Computed values

Task: estimate the r2SCAN+rVV10 result for the reaction O-AlMe2* + H2O2 → O-AlMe(OMe)* + H2O (oxidant's insertion; following O-H* + AlMe3 → O-AlMe2* + CH4; the grafted Al is bonded to one O and one OH of the surface) on hydroxylated α-Al2O3(0001), with 15.3 bridging OH per nm² (1.37 nm² cell) (remark: not checked against measurements).
Answer: E_a (relative to the adsorbed state) 0.35 eV, saddle-point energy relative to the separated reactants -0.50 eV, reverse reaction barrier relative to the adsorbed product state 4.29 eV and overall energy barrier including desorption (largest rise from any state to a later one) 0.76 eV

Task: estimate the HSE06 on r2SCAN geometries result for cubic SiC (3C, F-43m) with 6.25% of the carbon atoms replaced by boron (3.0×10²¹ cm⁻³) (non-SOC calculation, ordered array of neutral impurities, host at its undoped r2SCAN lattice constants) (remark: not checked against measurements).
Answer: mean energy of the B p level in the valence band (above the valence band edge) -0.90 eV, bottom of the B p level in the valence band (above the valence band edge) -1.04 eV, top of the B p level in the valence band (above the valence band edge) -0.77 eV, filling of the B p level in the valence band 100 % and share on B of the B p level in the valence band 27 %

Q: What does harmonic transition-state theory on RPBE//rev-vdW-DF2 give for the reaction NH3* → NH2* + H* on Ru(10-15) precovered with 5.9 C2H5 per nm² (1.35 nm² cell) (remark: the layer has a lower arrangement that the search missed; the layer rearranges into a higher form than its reference, and a lower one may exist; the search may have missed a lower arrangement of the layer; the reactant is unbound in this method, so this means little)?
A: The log10 k_fwd (s⁻¹) at 200 °C is 3.8, the log10 k_fwd (s⁻¹) at 300 °C is 5.3 and the log10 k_fwd (s⁻¹) at 400 °C is 6.5.

Q: What does r²SCAN give for an O atom (bonded to 1 In and 2 Ga; 2.94 Å from the defect) at an O vacancy holding two H (charge +2; as one H on metal and a hydroxyl; the missing O was bonded to 1 In and 2 Ga; nearest metals Ga at 1.8 Å, In at 2.1 Å, Ga at 2.2 Å, In at 3.3 Å and Ga at 3.6 Å) in amorphous In-Ga oxide (In:Ga = 1:2) (remark: not checked against measurements; a learned potential made the glass; the structure isn't a minimum in HSE06; without the cell's charged background, about 0.2 eV higher per unit of positive charge; with the core hole its sign may differ)?
A: The initial-state O 1s core-level shift (CLS) from the mean O binding energy in the defect-free film is 0.08 eV and the O 1s BE shift (initial state only, same atom, defective minus pristine) is -0.04 eV.

Task: estimate the HSE06 on r2SCAN geometries result for an O atom (bonded to 1 In and 2 Zn; 1.64 Å from the defect) at an O vacancy holding two H (charge +2; as one H on metal and a hydroxyl; the missing O was bonded to 2 In and 2 Zn; nearest metals Zn at 2.0 Å, In at 2.1 Å, In at 2.6 Å, Zn at 3.0 Å and Zn at 3.0 Å) in amorphous indium zinc oxide with an atomic In:Zn ratio of 1:2 (remark: such values missed their lab check; a learned potential made the glass; the sign means little, as η is near 1).
Answer: oxygen-17 quadrupolar coupling C_Q 2.91 MHz

Q: What does r²SCAN give for HfO2 in the antipolar Pbca structure, dual-substituted on the cation sublattice with 3.12% Lu and 3.12% Ta (cell and ions relaxed to zero stress, single Hf30LuTaO64 SQS cell) (remark: not checked against measurements)?
A: The shortest pseudocubic lattice parameter is 5.008 Å, the intermediate pseudocubic lattice constant is 5.065 Å and the longest pseudocubic lattice constant is 5.230 Å.

Task: estimate the r2SCAN on HSE06 geometries result for interstitial Mo in diamond cubic Si (Fd-3m) (charge +1, spin 1/2, about C3v symmetry, nucleus: Si with 4 Si at 2.35 to 2.36 Å, 4.5 Å from the atom with the most spin, mean of 6 alike) (remark: sensitive to the k-mesh; the isotropic part lacks core polarization).
Answer: Fermi-contact hyperfine coupling a for silicon-29 3.67 MHz and axial spin-dipolar term b of the ²⁹Si A-tensor (A∥ = a_iso + 2b) 0.39 MHz

Q: What does ωB97M-V//r2SCAN+rVV10 give for bis(2,4-dimethylpentadienyl)ruthenium adsorbed on a full inhibitor layer of (dimethylamino)trimethylsilane (bound by SiMe3(NMe2) + H* → SiC3H9* + C2H7N; 2.8 per nm²) on a-SiO2 (4.1 OH/nm²) (cell footprint 1.45 nm²) (remark: not checked against measurements; one patch of a glass that a learned potential made; the slab has a lower form)?
A: The molecular E_ads, negative for exothermic adsorption is -0.71 eV.